Calculated properties

HSE predicts that Sr3CaMn3TiO12 (Pma2) has a volumetric mass density of 5.38 g/cm3 and an energy above the convex hull of competing phases of 42 meV/atom. r²SCAN+rVV10 predicts that BiMg2O2(AsO4) (Cmcm) has an average electron effective mass of 0.87 m_e. r²SCAN+U gives VSbO₅ (Pnma, orthorhombic) a shear modulus G of 53 GPa and an elastic modulus of 137 GPa. r²SCAN gives Hf5Co2Sb2 (Cmcm) (no spin) a volumetric mass density of 11.70 g/cm3, an atomization energy per atom of 5.60 eV atom⁻¹ and a density of states at the Fermi level of 0.609 per eV per atom.